DFT results

crystal	space group	system	method	remark	substitutional energy [eV]
Mo4S4SeTe3	Cm	vanadium incorporated on the Mo sublattice (next to 4 S and 2 Se), 1 in 8	optB88-vdW	doubtful: it includes the strain energy of another functional's geometry	-0.42
ditantalum silicide	Ibam	Ge incorporated on the Si sublattice (GeSi), under -1% of biaxial strain in the (100) plane, 1 in 8	MACE-MPA-0 (machine-learned potential)	-	0.93
YAl2	Fd-3m	Lu substituting for Y, 1 in 8	AM05	-	0.18
TiPtSTe3	Pm	Sb incorporated on the Te sublattice (SbTe) (site 2 of 3), 1 in 12	PET-OMat-S (machine-learned potential)	doubtful: it includes the strain energy of another functional's geometry	0.32
boron nitride	-	O incorporated on the N sublattice (ON) in a sheet, 1 in 16	DFT-PBEsol	-	1.66
YSc3AlN5	R3m	C substituting for N (site 1 of 5), 1 in 15	DFT-PBE	-	3.88
SnSi2CGe2	P3m1	Bi substituting for Ge (next to 3 Si and 1 Sn), 1 in 8	SevenNet-0+D3(BJ) (machine-learned potential)	-	1.05
In4AlSb5	Cm	Pb substituting for In (site 1 of 4), 1 in 12	r²SCAN+rVV10	doubtful: it includes the strain energy of another functional's geometry	1.01
Al4SbAs3	P-43m	P substituting for Sb, 1 in 4	r²SCAN+D3(BJ)	doubtful: it includes the strain energy of another functional's geometry	-1.27
Li2TaNbO6	R-3	Hf incorporated on the Ta sublattice (HfTa), 1 in 4	DFT-PBEsol	doubtful	1.04
Ba2TiSnO6	P4mm	Ni substituting for Sn, 1 in 4	DFT-PBEsol	doubtful	4.32
ZrO2	Ccce	Nb substituting for Zr, under +2% of biaxial strain in the (110) plane, 1 in 8	PET-OMat-S (machine-learned potential)	-	3.41